With PET-MAD-S 1.6 (machine-learned potential), we obtain for Li2SrNb2O7 in I4/mmm (-1% biaxial strain in the (001) plane) an elastic strain energy of 2.378 meV/atom and an average in-plane normal stress (+ tensile, − compressive) of -3.258 GPa.
With SG4, we obtain for Pb4Sn3S6Se in Cm, monoclinic (under uniaxial strain of +1% in the [010] direction) an elastic strain energy of 0.436 meV/atom and a longitudinal stress in uniaxial tension (+) or compression (−) of 0.582 GPa.
Calculations on L12 VPd3 (-1% biaxial strain parallel to (001)) with MACE-MPA-0 (machine-learned potential) yield an elastic strain energy of 2.541 meV/atom and an average in-plane normal stress (+ tensile, − compressive) of -2.791 GPa.
Calculations on In6WO12 in R-3, rhombohedral (under uniaxial strain of +1.2% in the [0001] direction) with PET-OMAD-S (machine-learned potential) yield an elastic strain energy of 1.034 meV/atom and a longitudinal stress in uniaxial tension (+) or compression (−) of 2.216 GPa.